According to HSE06 hybrid DFT, the point defect Ge_P in ZB indium monophosphide (charge 0, spin 1/2, about C1 symmetry, nucleus: P with 4 In at 2.56 to 2.59 Å, 4.11 Å from the atom with the most spin) (remark: sensitive to the k-mesh; the isotropic part lacks core polarization) has a smallest-magnitude principal value of the ³¹P hyperfine tensor of 14.8 MHz, a ³¹P A-tensor principal component of second-largest magnitude of 15.9 MHz and a strongest principal phosphorus-31 hyperfine coupling of 95.0 MHz.